Simulation summary

crystal  space group  method  bulk modulus B0 [GPa]
MoIr3  P63/mmc  r2SCAN meta-GGA  366
ordered Hf₀.₂₅Ti₀.₇₅  Pmmn  r2SCAN meta-GGA  114